DFT results

At the r2SCAN meta-GGA level, Ta4Li4O9 (P-31m) shows a volumetric mass density of 8.76 g/cm^3, an energy above the convex hull of competing phases of 45 meV/atom and an E_coh of 6.37 eV atom⁻¹. At the r²SCAN+rVV10 level, Ba3GeO (Imma) shows a volumetric mass density of 5.46 g/cm^3, an energy above the convex hull of competing phases of -30 meV/atom and an E_coh of 4.28 eV atom⁻¹.